Calculated properties

We ran PBEsol on ordered In₀.₈Ga₀.₂As (I4̄, #82) (on the lattice of In4GaP5) and found that its elastic constant C33 is 117.1 GPa, its elastic constant C44 is 39.71 GPa, its Poisson's ratio (Voigt–Reuss–Hill average) is 0.361, its longitudinal wave velocity of the polycrystalline aggregate is 4.607 km s⁻¹, its speed of sound (shear waves, polycrystal) is 2.147 km s⁻¹ and its Debye temperature (elastic) is 248.7 K.